Calculated properties

Q: What does B2GP-PLYP-D3(BJ)//ωB97X-D3(BJ) give for gaseous WCp2H2 (name: bis(cyclopentadienyl)dihydridotungsten) (remark: not checked against measurements; the ion is at best metastable)?
A: The adiabatic electron affinity is -0.82 eV and the anion vertical detachment energy is 0.63 eV.

Task: estimate the r²SCAN result for a Li atom occupying a Ga lattice site in wurtzite gallium(III) nitride in P63mc, #186 (net spin 3 μB at charge +1 and 2 μB at charge 0) (remark: the same atoms are lower as another defect; the spin is unsure; one charge would lose its carrier to a band; from an extrapolated curve; such values missed their lab check).
Answer: relaxation energy (charge +1, from the geometry of charge 0) 0.19 eV and Huang Rhys factor (charge +1, from the geometry of charge 0) 3.3

Q: What does DD-PBE0 on HSE06 geometries give for Ge on Si's site next to interstitial C in diamond cubic Si in Fd-3m (charge -1, spin 1/2, about Cs symmetry)?
A: The net spin on all the C atoms is 0.01 electrons, the net spin on all the Ge atoms is 0.00 electrons and the net spin on all the Si atoms is 0.98 electrons.

Q: What does rev-vdW-DF2 give for NHNH(ads) → NHN(ads) + H(ads) on the Rh(111) surface (remark: this method missed its lab check)?
A: The activation barrier from the adsorbed reactant is 0.86 eV and the energy of the transition state relative to the gas-phase reactant is -1.15 eV.

Q: What does ωB97M-V//ωB97X-D3(BJ) give for the reactant-side complex (gas-phase insertion, MoCl5 + SiCl2 → Mo(SiCl3)Cl4) (doublet) (remark: not checked against measurements)?
A: The enthalpy at 298 K relative to the separated reactants is -44.9 kJ/mol.

Q: What does vdW-DF2 give for adsorbed CF2 on bare Ru(0001) (coverage 0.99 per nm², intact) (remark: the same calculation in r2SCAN+rVV10 missed its lab check)?
A: The adsorption energy (negative if bound) is -2.11 eV.

Task: estimate the r²SCAN result for C (carbon) in Fd-3m, #227 (in biaxial tension in (110), equal strains in the plane, free along its normal).
Answer: strain energy (at 12% biaxial strain) 483.4 meV/atom, strain energy (at 14% biaxial strain) 624.6 meV/atom, strain energy (at 16% biaxial strain) 772.7 meV/atom, strain energy (at 18% biaxial strain) 923.3 meV/atom and strain energy (at 20% biaxial strain) 1069.8 meV/atom

Task: estimate the r²SCAN result for the 8 O atoms (those within 4 Å of the defect) at an O vacancy holding one H (charge +1; as H on metal; the missing O was bonded to 2 Ga and 1 Zn; nearest metals Ga at 1.8 Å, Zn at 2.0 Å, Ga at 2.7 Å, Zn at 3.1 Å and Zn at 3.6 Å) in amorphous InGaZnO4 of low density (5.24 g/cm³) (remark: not checked against measurements; a learned potential made the glass; without the cell's charged background, about 0.2 eV higher per unit of positive charge).
Answer: mean initial-state O 1s binding-energy shift (relative to the same atoms without the defect) 0.14 eV

Task: estimate the ωB97M-V//r2SCAN+rVV10 result for the etch step (*O)2SiF2 + HF(g) → (*O)SiF3 + *OH (HF breaking the Si-O back bond) on α-quartz SiO2(0001) with 9.7 geminal silanols per nm² (1.44 nm² cell) (remark: r2SCAN+rVV10 missed its lab check on barriers; a higher saddle may lie on the way).
Answer: activation barrier (from the adsorbed state) 1.58 eV, transition-state energy (relative to the separated reactants) 0.94 eV and reverse barrier 1.04 eV

Task: estimate the HSE result for the O–Si complex (O(i)–Si(In)) in c-indium(III) oxide (charge +2, spin 1/2, on the In site with 6 O at a mean 2.19 Å, about C1 symmetry, nucleus: O with 1 O at 1.32 Å and 3 In at 2.21 to 2.49 Å, 1.32 Å from the atom with the most spin).
Answer: isotropic ¹⁷O hyperfine coupling a -32.6 MHz, axial ¹⁷O hyperfine coupling b (A∥ = a + 2b) -62.0 MHz, quadrupole coupling eQVzz/h of ¹⁷O -14.7 MHz, field-gradient asymmetry η 0.70, net spin on the atom (in its Voronoi cell) 0.339 electrons and net s spin on the atom (in its PAW sphere) 0.006 electrons

Task: estimate the rev-vdW-DF2//r2SCAN+rVV10 result for the reaction Ru(EtCp)2 → C14H17Ru* + H* (by C-H scission; Ru(EtCp)2 = bis(ethylcyclopentadienyl)ruthenium) at a full inhibitor layer of methanethiol (bound by MeSH → CH3S* + ½ H2; 6.1 per nm²), less one molecule per cell, on clean Cu(111) (1.48 nm² cell) (remark: not checked against measurements; the inhibitors move aside, over an unknown barrier).
Answer: reaction energy (from the separated reactants to the adsorbed products) 0.59 eV

Task: estimate the r²SCAN result for the Ag_Si substitutional defect at the (110) twin boundary in MnP-type NiSi (substituting for Si 1.9 Å from the boundary plane, one solute atom per 0.68 nm²) (remark: not checked against measurements).
Answer: segregation energy from a substitutional site in bulk NiSi (negative if bound) -0.09 eV